First-principles data

surface reaction SiHN(C(CH₃)(NCH₃))(CH₃)(ads) → Me-amd(ads) + SiH(ads) on RuSi(110) (CsCl structure type, Ru/Si termination), Me-amd: N,N'-dimethylacetamidinate / r2SCAN+rVV10//rev-vdW-DF2 (remark: not checked against measurements) / energy of reaction with all species adsorbed separately: 0.19 eV
reaction cyclo[CH2CH2CH2CH2CH2]* → cyclo[CH2CH2CH2CH2CH]* + H* on Si-terminated ZrSi2(021) (axes c < a < b) / rev-vdW-DF2 (remark: not checked against measurements) / energy of reaction with all species adsorbed separately: -0.74 eV
an isolated pair of neutral O and Ta atoms, lowest electronic state found, spin-unrestricted / scalar-relativistic r2SCAN / number of excess majority-spin electrons at a distance of 0.5 Å: 1 / number of excess majority-spin electrons at a distance of 0.6 Å: 1 / number of excess majority-spin electrons at a distance of 0.7 Å: 1 / number of excess majority-spin electrons at a distance of 0.9 Å: 3 / number of excess majority-spin electrons at a distance of 1 Å: 3
CuAl₂ [I4/mcm], Ga diffusion via vacancies, substitutional on the Al site, paired with an Al vacancy, chemical potentials limited by the elemental phases or spontaneous vacancy formation, competing compounds neglected / optB86b-vdW on r2SCAN geometries (remark: the same calculation in r2SCAN missed its lab check; an upper bound; diffusion in real samples may be far faster) / activation energy for diffusion including vacancy formation in the copper-rich limit: 1.66 eV / activation energy for diffusion including vacancy formation in the aluminum-rich limit: 1.90 eV
otherwise Cl-saturated Ge(001)(2×1), reaction GeH4(g) → GeH3* + H* (dissociative adsorption) at the two atoms of one dimer (bare Ge and bare Ge), A = 2.56 nm² per surface cell / transition-state theory on rev-vdW-DF2//r2SCAN+rVV10 (remark: r2SCAN+rVV10 missed its lab check on barriers) / log10 of the reaction rate per free site in s⁻¹ from the gas at 1 Torr and 300 °C: -0.6 / log10 of the reaction rate per free site in s⁻¹ from the gas at 1 Torr and 400 °C: 0.0 / log10 of the reaction rate per free site in s⁻¹ from the gas at 1 Torr and 500 °C: 0.5 / log10 k_ads→TS (k in s⁻¹) at 300 °C: 4.1 / log10 k_ads→TS (k in s⁻¹) at 400 °C: 5.4 / log10 k_ads→TS (k in s⁻¹) at 500 °C: 6.4
polar orthorhombic (Pca21) HfO₂ with Sr on 3.12% of the cation sites and compensating vacancies on 1.56% of the O sites, (111) film with ε_xx = ε_yy = 0% in the film plane, one Hf₃₁SrO₆₃ SQS supercell, homogeneous reversal via space group Pbcm, O atoms traversing the cation planes / r2SCAN+rVV10 / mean anion displacement relative to the cations: 0.684 Å / mean effective charge of an anion over its switching displacement: -2.04 e
amorphous In2O3, In atom (bonded to 6 O; 2.76 Å from the defect) at an O vacancy holding two H (charge +2; as one H on metal and a hydroxyl; the missing O was bonded to 4 In; nearest metals In at 1.9 Å, In at 2.2 Å, In at 2.3 Å, In at 2.5 Å and In at 3.7 Å) / DFT-r2SCAN (remark: not checked against measurements; a learned potential made the glass; without the cell's charged background, about 0.2 eV higher per unit of positive charge; with the core hole its sign may differ) / In 1s binding energy shift in the initial-state approximation, relative to the In mean in the pristine film: 0.04 eV / ΔE_B(In 1s, initial state) with respect to the same site in the defect-free cell: 0.32 eV
Cl atom loss from gaseous Ta(SiCl₃)Cl₄ to form Ta(SiCl₃)Cl₃ / r2SCAN-D4//ωB97X-D3(BJ) (remark: not checked against measurements) / bond strength (BDE, 0 K): 3.86 eV
WSi2 [I4/mmm], randomly placed B atoms on Si sites, 12.2 per 100 lattice sites, or 18% of the Si sites, atoms at rest, averaged over directions / PBEsol + Kubo-Greenwood (remark: not checked against measurements; the extrapolation to zero broadening is over 20% unsure; the host has few or slow carriers, so it may be off severalfold) / ρ_0: 43.9 μΩ-cm / concentration-normalised residual resistivity of the defects: 3.6 μΩ cm per % of sites
dissociative electron ionisation of isolated TaF₃(OH) (products: TaF₃, OH⁺, 2 e⁻) / B2GP-PLYP-D3(BJ)//ωB97X-D3(BJ) (remark: not checked against measurements) / thermodynamic energy threshold E_thr at 0 K: 17.67 eV
decomposition of surface-bound O₂ to 2 surface-bound oxygen atoms on the Cu(111) facet / harmonic transition-state theory on rev-vdW-DF2 (remark: this method missed its lab check on barriers) / log10 k_fwd (s⁻¹) at 200 °C: 12.3 / log10 k_fwd (s⁻¹) at 300 °C: 12.4 / log10 k_fwd (s⁻¹) at 400 °C: 12.6 / log10 of the reverse rate constant in s⁻¹ at 300 °C, per site at unit coverages: -8.8 / log₁₀ of the surface reaction probability per collision from the gas phase at 300 °C: 0.0
TiN(111) slab capped by a complete O plane in place of the next N plane, with one O–H bond per three capping O atoms, O atom (in C4H8O; bonded to C, and to 3 Ti of the surface) of reacted butanal (turned into C4H9O2 (with OH from the slab, on Ti)), surface concentration Γ = 1.08 nm⁻² / PBEsol ΔSCF on r2SCAN+rVV10 geometries (remark: not checked against measurements; an idealized termination; other products may be lower) / core-level O 1s binding-energy shift (relative to O bonded to C in gaseous butanal, after adding the adsorbate-free surface's work function): -2.99 eV
elementary step *MoI → *Mo + *I on Mo(110) / harmonic transition-state theory on RPBE//rev-vdW-DF2 / log10 k_fwd (s⁻¹) at 200 °C: 11.0 / log10 k_fwd (s⁻¹) at 300 °C: 11.2 / log10 k_fwd (s⁻¹) at 400 °C: 11.3 / log10 of the reverse rate constant in s⁻¹ at 300 °C, per site at unit coverages: 10.0
Si₃H₈/hydroxylated α-Al₂O₃(0001), bridging OH density 15.3 nm⁻², molecularly adsorbed at 0.73 per nm² / ωB97M-V//r2SCAN+rVV10 (remark: not checked against measurements) / energy of adsorption, negative when adsorption is favorable: -0.54 eV
a-InGaZnO₄, O atom (bonded to 4 Zn; 3.02 Å from the defect) at an O vacancy (charge 0; the missing O was bonded to 3 In and 1 Zn; nearest metals In at 1.5 Å, In at 2.0 Å, In at 2.4 Å, Zn at 2.5 Å and Zn at 3.1 Å) / HSE06 on r2SCAN geometries (remark: such values missed their lab check; a learned potential made the glass) / NQCC C_Q for ¹⁷O: 3.46 MHz
bare W(110), reaction Mo(CO)6 → Mo(CO)5* + CO* at a full inhibitor layer of benzotriazole (bound by benzotriazole → C6H5N3*; 2.0 per nm²), less one molecule per cell,, 1.48 nm² cell, gas at 10 Pa / transition-state theory on optB88-vdW//r2SCAN+rVV10 (remark: not checked against measurements; an upper limit; with estimated vibrations) / log10 of the fraction of impinging molecules that react at 250 °C: 0.0